compound, space group, system, functional, remark, result
Ba2AgNiSb2, "P-6m2, #187", -, GAM, -, density of states within about 0.2 eV of the Fermi level 0.679 states/eV per atom; spin polarisation near the Fermi level -38.12 %; largest spin moment on one atom 0.247 μB
CoPtPd2Si5, "P3m1, #156", -, HSE06, -, density of states within about 0.2 eV of the Fermi level 0.272 states/eV per atom
Ca2La2Pd2CuAg, "Cm, #8", at p = 0.5 GPa, rev-vdW-DF2, -, density of states within about 0.2 eV of the Fermi level 0.685 states/eV per atom
HfTa2CrC4, "C2/m, #12", -, HSE06, -, density of states within about 0.2 eV of the Fermi level 0.153 states/eV per atom; spin polarisation near the Fermi level -31.62 %; largest spin moment on one atom 2.594 μB
MnFe2CoNi, Fmm2, "+2% uniaxial strain along [010], other dimensions held", r2SCAN, -, density of states within about 0.2 eV of the Fermi level 0.963 states/eV per atom; spin polarisation near the Fermi level -26.01 %; largest spin moment on one atom 2.752 μB
WMoGeSi3, "P4mm, #99", "under biaxial strain of +2.25% in the (001) plane, other dimensions fixed", PBEsol, -, "density of states within about 0.2 eV of the Fermi level 0.105 states/eV per atom; energy relative to the unstrained cell 21.45 meV/atom; mean in-plane stress, positive in tension 10.66 GPa"
TiRh7, "Fm-3m, #225", -, PBEsol, "doubtful: the k-mesh, or the interpolation on it, may be too coarse", density of states within about 0.2 eV of the Fermi level 0.854 states/eV per atom
Nd2MnRePb2, "P-4m2, #115", -, PBEsol, doubtful, density of states within about 0.2 eV of the Fermi level 2.325 states/eV per atom
Hf2Sc4CuAu, Pmmm, +1.5% shear strain between [010] and [001], r2SCAN, -, density of states within about 0.2 eV of the Fermi level 1.001 states/eV per atom; energy relative to the unstrained cell 0.708 meV/atom; shear stress 0.765 GPa
MgTcF6, "R-3, #148", at p = 5 GPa, PBEsol, "doubtful: the average over energy may be far from the value at the Fermi level itself, and can even change the other way", density of states within about 0.2 eV of the Fermi level 1.924 states/eV per atom
HfTiVTe6, "P3m1, #156", -, MS-PBEl, -, density of states within about 0.2 eV of the Fermi level 0.455 states/eV per atom; spin polarisation near the Fermi level 31.91 %; largest spin moment on one atom 1.617 μB
Au2SnSb, "P4/mmm, #123", uniaxial [110] strain of -1.6%, MS-PBEl, -, "density of states within about 0.2 eV of the Fermi level 0.427 states/eV per atom; mean Fermi velocity 11.93 10⁵ m/s; energy relative to the unstrained cell 3.526 meV/atom; uniaxial stress, positive in tension -3.136 GPa"
Ta3Pt5, "Cmmm, #65", -, PBEsol, -, density of states within about 0.2 eV of the Fermi level 0.683 states/eV per atom
SrFeSn2Ge, I4mm, -, PBEsol+SOC, -, "density of states within about 0.2 eV of the Fermi level 0.773 states/eV per atom; largest spin moment on one atom 1.436 μB; largest orbital moment on one atom, in size 0.075 μB"
MnNi6Cu, "P4/mmm, #123", -, r²SCAN+rVV10, -, density of states within about 0.2 eV of the Fermi level 0.757 states/eV per atom; spin polarisation near the Fermi level -58.44 %; largest spin moment on one atom 3.581 μB
ordered Al0.5Ga1.5Te3, "R-3, #148", -, PBEsol, -, density of states within about 0.2 eV of the Fermi level 0.397 states/eV per atom
Ca5PdCd4, "P4/mmm, #123", -, HISS, "doubtful: the k-mesh, or the interpolation on it, may be too coarse", density of states within about 0.2 eV of the Fermi level 0.546 states/eV per atom
In3Se4, "R-3m, #166", at p = 3 GPa, HSE06+D3(BJ), -, density of states within about 0.2 eV of the Fermi level 0.145 states/eV per atom
Ba2Li6In, "P-3m1, #164", uniaxial [0001] strain of +1.5%, r2SCAN, "doubtful: the k-mesh, or the interpolation on it, may be too coarse", density of states within about 0.2 eV of the Fermi level 0.517 states/eV per atom
Pt6Ag2Zn, "Fmmm, #69", (001) in-plane biaxial strain of +1.2%, HSE06, -, "density of states within about 0.2 eV of the Fermi level 0.542 states/eV per atom; energy relative to the unstrained cell 3.573 meV/atom; mean in-plane stress, positive in tension 2.841 GPa"
BaScIrO6, "P312, #149", -, PBEsol, -, density of states within about 0.2 eV of the Fermi level 0.609 states/eV per atom; spin polarisation near the Fermi level 72.07 %; largest spin moment on one atom 0.988 μB
Fe4PtPd3, "C2/m, #12", -, WC, -, density of states within about 0.2 eV of the Fermi level 0.642 states/eV per atom; spin polarisation near the Fermi level -54.09 %; largest spin moment on one atom 2.929 μB
Ba4Ni, "Fdd2, #43", -, WC, -, density of states within about 0.2 eV of the Fermi level 0.782 states/eV per atom
GeSi4C, "Imm2, #44", "+2.4% uniaxial deformation along [010], cell otherwise fixed", PBEsol, -, "density of states within about 0.2 eV of the Fermi level 0.045 states/eV per atom; energy relative to the unstrained cell 6.720 meV/atom; uniaxial stress, positive in tension 5.394 GPa"
MoCr2C, "Cmcm, #63", "+1.5% uniaxial deformation along [100], cell otherwise fixed", r2SCAN, -, "density of states within about 0.2 eV of the Fermi level 0.714 states/eV per atom; energy relative to the unstrained cell 3.745 meV/atom; uniaxial stress, positive in tension 7.645 GPa"
CaAuAs, "P-6m2, #187", -, PBEsol+D3(BJ), -, density of states within about 0.2 eV of the Fermi level 0.312 states/eV per atom; mean Fermi velocity 4.832 10⁵ m/s
ordered ScZn2.5Hg0.5, "Amm2, #38", fixed Sc2Zn5In cell, WC, -, density of states within about 0.2 eV of the Fermi level 0.507 states/eV per atom
MgLa3Ru, "Pm-3m, #221", (001) in-plane biaxial strain of -0.5%, r2SCAN, -, "density of states within about 0.2 eV of the Fermi level 0.905 states/eV per atom; energy relative to the unstrained cell 0.517 meV/atom; mean in-plane stress, positive in tension -0.439 GPa"
In4NAs3, Pmm2, on the lattice of In4NP3, PBEsol+D3(BJ), -, density of states within about 0.2 eV of the Fermi level 0.046 states/eV per atom
Ba2Au2Zn, "C2/m, #12", "under biaxial strain of +1.6% in the (001) plane, other dimensions fixed", PBEsol, -, "density of states within about 0.2 eV of the Fermi level 0.673 states/eV per atom; energy relative to the unstrained cell 3.616 meV/atom; mean in-plane stress, positive in tension 1.216 GPa"
Nb3W3Mo2, "Cmm2, #35", "+3% uniaxial deformation along [100], cell otherwise fixed", PBEsol, -, "density of states within about 0.2 eV of the Fermi level 0.596 states/eV per atom; energy relative to the unstrained cell 18.41 meV/atom; uniaxial stress, positive in tension 11.77 GPa"
HfZr5GaSb2, "Amm2, #38", -, PBEsol, -, density of states within about 0.2 eV of the Fermi level 0.344 states/eV per atom